| compound | case | functional | remark | one third of the trace of the optical dielectric tensor |
|---|---|---|---|---|
| charge-compensated V-doped monoclinic HfO₂ (P21/c) with V on 12.5% of the metal sites and metal vacancies on 3.12% of the metal sites | no applied stress, one SQS realization with cell contents Hf₂₇V₄O₆₄ | hybrid DFT (HSE06) | not checked against measurements | 4.43 |
| ZrO₂ (monoclinic, P21/c) with an overall Sr cation-site occupancy of 6.25%, a compensating O-site vacancy fraction of 3.12% and dopants filling in sequence consecutive cation planes parallel to the polar phase's ac plane | Zr₃₀Sr₂O₆₂ cell at its equilibrium lattice parameters | r2SCAN+rVV10 | not checked against measurements | 4.78 |
| polar orthorhombic (Pca21) Hf0.5Zr0.5O2 with Ge on 6.25% of the cation sites | stress-free, one quasi-random Hf15Zr15Ge2O64 cell | DFT (r2SCAN) | not checked against measurements | 4.82 |
| polar orthorhombic (Pca21) HfO2 with Al on 3.12% of the cation sites, Gd on 3.12% of the cation sites and compensating vacancies on 1.56% of the O sites | stress-free, one quasi-random Hf30AlGdO63 cell | DFT (r2SCAN) | not checked against measurements | 4.61 |
| tetragonal (P42/nmc) Hf0.5Zr0.5O2 with Ta on 6.25% of the cation sites and N on 3.12% of the anion sites | stress-free, one quasi-random Hf15Zr15Ta2O62N2 cell | DFT (LDA) | not checked against measurements; the cell is held, and may deform if free | 5.57 |
| polar orthorhombic (Pca21) Hf₀.₅Zr₀.₅O₂ with Al on 3.12% of the cation sites and F on 1.56% of the anion sites | no applied stress, one SQS realization with cell contents Zr₁₆Hf₁₅AlO₆₃F | r2SCAN+rVV10 | not checked against measurements | 4.82 |
| polar orthorhombic (space group No. 29) Hf₀.₅Zr₀.₅O₂ co-substituted with Al (12.5% of cation sites) and Ce (6.25% of cation sites) plus compensating O-site vacancies (3.12% of O sites) | no applied stress, one SQS realization with cell contents Hf₁₃Zr₁₃Al₄Ce₂O₆₂ | DFT (LDA) | not checked against measurements | 5.28 |
| polar orthorhombic (space group No. 29) ZrO₂ co-substituted with La (12.5% of cation sites) and Ce (6.25% of cation sites) plus compensating O-site vacancies (3.12% of O sites) | no applied stress, one SQS realization with cell contents Zr₂₆La₄Ce₂O₆₂ | hybrid DFT (HSE06) | not checked against measurements; the polar phase is strongly distorted | 4.64 |
| ZrO₂ in the tetragonal P42/nmc phase with 3.12% anion-site N substitution and compensating vacancies on 1.56% of the O sites | clamping: polar-phase (111) plane at 0% biaxial strain, orientation: lowest in energy for this phase, cell: Zr₃₂O₆₁N₂ | DFT (LDA) | not checked against measurements | 5.70 |
| Hf₀.₅Zr₀.₅O₂ in the tetragonal P42/nmc structure with Ba replacing 3.12% of the cations, charge-balanced by vacancies on 1.56% of the O sites | polar-phase (001) in-plane lattice, ε_∥ = -2%, this phase in its lowest-energy epitaxial orientation, single quasirandom Zr₁₆Hf₁₅BaO₆₃ supercell | DFT (LDA) | not checked against measurements; the tetragonal cell is distorted, and is tetragonal only on average | 5.37 |
| monoclinic P21/c HfO₂ with 9.38% cation-site Be doping and 4.69% of O sites vacant for charge compensation | no applied stress, one SQS realization with cell contents Hf₂₉Be₃O₆₁ | DFT (r2SCAN) | not checked against measurements | 4.31 |
| (La,Ga):Hf₀.₅Zr₀.₅O₂, tetragonal P42/nmc, 3.12% La plus 3.12% Ga cation-site substitution with compensating vacancies on 1.56% of O sites | no applied stress, one SQS realization with cell contents Hf₁₅Zr₁₅LaGaO₆₃ | DFT (r2SCAN) | not checked against measurements; the tetragonal cell is distorted, and is tetragonal only on average; the cell is held, and may deform if free | 4.82 |
| polar orthorhombic (Pca21) HfO2 with Nb on 6.25% of the cation sites and N on 3.12% of the anion sites | stress-free, one quasi-random Hf30Nb2O62N2 cell | hybrid DFT (HSE06) | not checked against measurements | 4.60 |
| polar orthorhombic (space group No. 29) HfO₂ co-substituted with La (6.25% of cation sites) and Gd (6.25% of cation sites) plus compensating O-site vacancies (3.12% of O sites) | no applied stress, one SQS realization with cell contents Hf₂₈La₂Gd₂O₆₂ | DFT (LDA) | not checked against measurements | 5.06 |
| HfO₂ in the tetragonal P42/nmc structure with Pr replacing 12.5% of the cations, charge-balanced by vacancies on 3.12% of the O sites | no applied stress, one SQS realization with cell contents Hf₂₈Pr₄O₆₂ | r2SCAN+rVV10 | not checked against measurements; the tetragonal cell is distorted, and is tetragonal only on average; the cell is held, and may deform if free | 4.70 |
| (Gd,Sc):HfO₂, tetragonal P42/nmc, 3.12% Gd plus 3.12% Sc cation-site substitution with compensating vacancies on 1.56% of O sites | no applied stress, one SQS realization with cell contents Hf₃₀GdScO₆₃ | DFT-PBEsol | not checked against measurements; the tetragonal cell is distorted, and is tetragonal only on average | 5.09 |
| monoclinic Hf₀.₅Zr₀.₅O₂ of space group P21/c doped with La (12.5% of cation sites) and Ge (6.25% of cation sites), compensated by vacancies on 3.12% of O sites | no applied stress, one SQS realization with cell contents Hf₁₃Zr₁₃La₄Ge₂O₆₂ | DFT-PBEsol | not checked against measurements | 5.08 |
| polar orthorhombic (Pca21) Hf0.5Zr0.5O2 with Ce on 25% of the cation sites | stress-free, one quasi-random Hf12Zr12Ce8O64 cell | DFT-PBEsol | not checked against measurements | 5.97 |
| (Gd,Ce):ZrO₂, tetragonal P42/nmc, 12.5% Gd plus 6.25% Ce cation-site substitution with compensating vacancies on 3.12% of O sites | no applied stress, one SQS realization with cell contents Zr₂₆Gd₄Ce₂O₆₂ | DFT (r2SCAN) | not checked against measurements; the tetragonal cell is distorted, and is tetragonal only on average | 5.02 |
| HfO₂ in the tetragonal P42/nmc structure with Mn replacing 9.38% of the cations, charge-balanced by vacancies on 4.69% of the O sites | no applied stress, one SQS realization with cell contents Hf₂₉Mn₃O₆₁ | DFT-PBEsol | not checked against measurements; the tetragonal cell is distorted, and is tetragonal only on average | 5.18 |
| tetragonal (P42/nmc) Hf0.5Zr0.5O2 with Yb on 6.25% of the cation sites and compensating vacancies on 1.56% of the O sites | stress-free, one quasi-random Hf15Zr15Yb2O63 cell | DFT-PBEsol | not checked against measurements | 5.32 |
| monoclinic (P21/c) ZrO2 with Gd on 6.25% of the cation sites and compensating vacancies on 1.56% of the O sites | stress-free, one quasi-random Zr30Gd2O63 cell | DFT-PBEsol | not checked against measurements | 5.20 |
| Hf₀.₅Zr₀.₅O₂ in the tetragonal P42/nmc structure with Sc replacing 6.25% of the cations, charge-balanced by vacancies on 1.56% of the O sites | polar-phase (111) in-plane lattice, ε_∥ = +2%, this phase in its lowest-energy epitaxial orientation, single quasirandom Hf₁₅Zr₁₅Sc₂O₆₃ supercell | DFT (r2SCAN) | not checked against measurements; the tetragonal cell is distorted, and is tetragonal only on average | 4.82 |
| polar orthorhombic (Pca21) ZrO2 with Ba on 9.38% of the cation sites and compensating vacancies on 4.69% of the O sites | stress-free, one quasi-random Zr29Ba3O61 cell | DFT-PBEsol | not checked against measurements; the polar phase is strongly distorted | 5.34 |
| FE-phase HfO₂ (Pca21) with [Y] = 6.25% of cation sites, compensating [V_O] = 1.56% of O sites and the dopants filling consecutive cation c-planes one by one | Hf₃₀Y₂O₆₃ cell at its equilibrium lattice parameters | DFT-PBEsol | not checked against measurements | 5.07 |
| Hf₀.₅Zr₀.₅O₂ in the tetragonal P42/nmc structure with La replacing 6.25% of the cations, charge-balanced by vacancies on 1.56% of the O sites | polar-phase (111) in-plane lattice, ε_∥ = -2%, this phase in its lowest-energy epitaxial orientation, single quasirandom Hf₁₅Zr₁₅La₂O₆₃ supercell | DFT (r2SCAN) | not checked against measurements; the tetragonal cell is distorted, and is tetragonal only on average | 4.77 |
| P42/nmc tetragonal ZrO₂ containing 3.12% lutetium and 3.12% niobium on the metal sites | no applied stress, one SQS realization with cell contents Zr₃₀LuNbO₆₄ | DFT-PBEsol | not checked against measurements | 5.59 |
| Ba-substituted polar orthorhombic HfO₂ with Ba on 3.12% of cation sites and 1.56% of the O sites vacant to compensate it | no applied stress, one SQS realization with cell contents Hf₃₁BaO₆₃ | r2SCAN+rVV10 | not checked against measurements | 4.71 |
| Cd-substituted polar orthorhombic HfO₂ with Cd on 6.25% of cation sites and 3.12% of the O sites vacant to compensate it | no applied stress, one SQS realization with cell contents Hf₃₀Cd₂O₆₂ | DFT (LDA) | not checked against measurements | 5.12 |
| tetragonal (P42/nmc) Hf0.75Zr0.25O2 with uncompensated vacancies on 4.69% of the O sites | stress-free, one quasi-random Hf24Zr8O61 cell | DFT (LDA) | not checked against measurements | 6.16 |
| Ge-doped monoclinic ZrO₂ (P21/c) with 12.5% of cation sites substituted | no applied stress, one SQS realization with cell contents Zr₂₈Ge₄O₆₄ | DFT (r2SCAN) | not checked against measurements; the monoclinic phase is strongly distorted | 4.76 |
| tetragonal (P42/nmc) Hf0.5Zr0.5O2 with Ge on 25% of the cation sites | stress-free, one quasi-random Hf12Zr12Ge8O64 cell | DFT (LDA) | not checked against measurements; the tetragonal cell is distorted, and is tetragonal only on average; the cell is held, and may deform if free; the atoms moved further after the cell was relaxed, which leaves some stress | 5.16 |